Calculated properties

Within vdW-DF3-opt2, a substitutional hafnium impurity at the strontium site (HfSr) (next to 2 Mg and 5 Zn) in ordered SrMg₀.₂₅Zn₀.₇₅ [Pmm2] (1 out of 16) is found to have a density of states within about 0.4 eV of the Fermi level of 0.903 states/eV per atom.
Ir2RhSn4 [P1] was studied in PBEsol, where its density of states within about 0.4 eV of the Fermi level equals 0.551 states/eV per atom and its energy of mixing from Rh3Sn4 and Ir3Sn4 in the C2/m structure equals -2.825 meV/atom.
TiMnFe4 [F-43m] was studied in r2SCAN (remark: doubtful), where its density of states within about 0.4 eV of the Fermi level equals 0.674 states/eV per atom, its spin polarisation near the Fermi level equals -6.30 % and its largest spin moment on one atom equals 3.643 μB.
Within PBEsol, a neutral Ta vacancy (site 1 of 2) in ZrTa3C4 [R-3m] (32-atom cell) is found to have a density of states within about 0.4 eV of the Fermi level of 0.269 states/eV per atom.